K3GdI3Br3 in R3, #146 by r2SCAN+U, at the ground state's structure → estimated EC − E_5d(Ce³⁺) 0.84 eV
dolomite-type SrSn(BO3)2 in R-3 by r2SCAN+U, at the ground state's structure → estimated EC − E_5d(Ce³⁺) 0.33 eV
LaP3O9 in C222_1, #20 by r2SCAN+U, at the ground state's structure → estimated EC − E_5d(Ce³⁺) 1.30 eV
Sr4Al6O12Se in I-43m by r2SCAN+U, at the ground state's structure → estimated EC − E_5d(Ce³⁺) 0.14 eV
monazite LaPO4 by r2SCAN+U, at the ground state's structure → estimated EC − E_5d(Ce³⁺) 1.09 eV
BaGa(BO3)F2 in P6_3/m, #176 by r2SCAN+U, at the ground state's structure → estimated EC − E_5d(Ce³⁺) 0.89 eV
SrB2S4 in R-3 by r2SCAN+U, at the ground state's structure → estimated EC − E_5d(Ce³⁺) 0.87 eV
Na2TlGdCl6 in P21 by r2SCAN+U, at the ground state's structure → estimated EC − E_5d(Ce³⁺) 1.00 eV